Task: estimate the PBEsol ΔSCF on r2SCAN+rVV10 geometries result for a B atom (bonded to 3 H, and to N and 2 Ti of the surface) of intact adsorbed BH3 on bare TiN(100) (coverage 0.86 per nm²) (remark: not checked against measurements).
Answer: XPS chemical shift of B 1s vs. B bonded to 3 H in BH3(g) (adsorbate-free surface work function added) -5.17 eV

Task: estimate the PBEsol ΔSCF on r2SCAN geometries result for the C-O pair (C_N–O_N) in h-boron nitride (at the measured lattice, charge 0, atom: B with 1 C at 1.43 Å, 1 N at 1.43 Å and 1 O at 1.54 Å, 1.4 Å from the defect) (remark: such values missed their lab check, which had only other elements).
Answer: B 1s XPS chemical shift relative to the defect-free host -0.57 eV

Task: estimate the r2SCAN ΔSCF result for the B-S pair (B_Ga–S_N) in wurtzite gallium(III) nitride (No. 186) (charge +1, atom: B with 3 N at 1.59 to 1.60 Å and 1 S at 2.08 Å, part of the defect) (remark: such values missed their lab check, which had only other elements).
Answer: B 1s XPS chemical shift vs. B on the Ga site (q = 0) 0.49 eV, initial-state contribution to the B 1s core-level shift relative to substitutional B on the Ga site in charge state 0 0.51 eV and core-hole screening contribution to the B 1s binding-energy shift with respect to substitutional B_Ga with charge 0 -0.02 eV

Task: estimate the r2SCAN ΔSCF on r2SCAN+rVV10 geometries result for a B atom (bonded to 3 Cl, and to O of the surface) of intact adsorbed BCl3 on hydroxylated w-ZnO(0001) with a bridging OH coverage of 5.6 nm⁻² (adsorbed at an areal density of 0.92/nm²) (remark: not checked against measurements; the slab has an unscreened polarization field; at best metastable, as a reacted form is lower; a bond of the surface opens).
Answer: B 1s CLS relative to B coordinated to 3 Cl in an isolated BCl3 molecule -4.60 eV, initial-state term of ΔEB(B 1s) relative to B attached to 3 Cl in BCl3 gas -3.24 eV and final-state term of ΔBE(B 1s) vs. gas-phase BCl3 (reference B bonded to 3 Cl) -1.36 eV

Q: What does PBEsol ΔSCF on r2SCAN+rVV10 geometries give for a B atom (bonded to 3 Cl, and to O of the surface) of intact adsorbed BCl3 on amorphous HfO2 with 6.7 F atoms/nm² (adsorbed at an areal density of 0.84/nm²) (remark: not checked against measurements; one small patch, and a learned potential made the glass; the surface is metastable, as it has a lower form)?
A: The B 1s CLS relative to B coordinated to 3 Cl in an isolated BCl3 molecule is -1.43 eV.

Task: estimate the r2SCAN ΔSCF result for the B-H pair (B_Be–H_i) in wurtzite beryllia (charge -2, atom: B with 1 H at 1.13 Å, 2 O at 1.58 to 1.59 Å and 2 Be at 1.85 to 1.92 Å, part of the defect) (remark: such values missed their lab check, which had only other elements).
Answer: B 1s XPS chemical shift vs. B on the Be site (q = +1) -7.61 eV, initial-state contribution to the B 1s core-level shift relative to substitutional B on the Be site in charge state +1 -6.87 eV and core-hole screening contribution to the B 1s binding-energy shift with respect to substitutional B_Be with charge +1 -0.74 eV

Task: estimate the PBEsol ΔSCF on r2SCAN geometries result for the B-Sc pair (B_Mg–Sc_Mg) in rock-salt magnesia (charge +2, atom: B with 3 O at 1.40 to 1.41 Å and 3 Mg at 2.43 to 2.44 Å, part of the defect) (remark: such values missed their lab check, which had only other elements).
Answer: B 1s XPS chemical shift vs. B on the Mg site (q = +1) 0.27 eV

Q: What does r2SCAN ΔSCF give for substitutional B on the C site next to substitutional vanadium on the Si site in 4H-silicon carbide (4H polytype, charge 0, on the C site with 4 Si at 1.89 Å and the Si site with 4 C at 1.88 to 1.89 Å, atom: B with 1 V at 1.94 Å and 3 Si at 1.95 Å, part of the defect) (remark: such values missed their lab check, which had only other elements)?
A: The B 1s XPS chemical shift vs. B on the Si site (q = -1) is -2.95 eV, the initial-state contribution to the B 1s core-level shift relative to substitutional B on the Si site in charge state -1 is -2.48 eV and the core-hole screening contribution to the B 1s binding-energy shift with respect to substitutional B_Si with charge -1 is -0.47 eV.

Task: estimate the HSE06 ΔSCF on r2SCAN+rVV10 geometries result for a B atom (in B2H5; bonded to 4 H and B) of reacted B2H6 (split into B2H5 (on O) and H (on Ga)) on bare β-Ga2O3(010) (coverage 0.73 per nm²) (remark: not checked against measurements; the surface is metastable, as it has a lower form; other products may be lower).
Answer: B 1s core-level shift with respect to B bound to 4 H and another B in gaseous B2H6 -1.32 eV

Task: estimate the PBEsol ΔSCF on r2SCAN+rVV10 geometries result for a B atom (bonded to 4 H and B; one of 2 alike) of intact adsorbed B2H6 on clean c-TaN(100) with a distorted structure (adsorbed at an areal density of 0.65/nm²) (remark: not checked against measurements; the thin slab distorts; the surface is metastable, as it has a lower form; the slab is probably too thin, so it may be 0.4 eV off; at best metastable, as a reacted form is lower).
Answer: B 1s binding energy shift with respect to B bound to 4 H and another B in gaseous B2H6 (adsorbate-free surface's work function added) -3.62 eV

Task: estimate the HSE06 ΔSCF on r2SCAN+rVV10 geometries result for a B atom (in BCl2; bonded to 2 Cl, and to F of the surface) of reacted BCl3 (split into BCl2F (with F from the slab, with no bond to the surface) and Cl (on Al)) on AlN(10-10), with one F on each top Al and one H on each top N (adsorbed at an areal density of 1.08/nm²) (remark: not checked against measurements; other products may be lower).
Answer: B 1s CLS relative to B coordinated to 3 Cl in an isolated BCl3 molecule 0.30 eV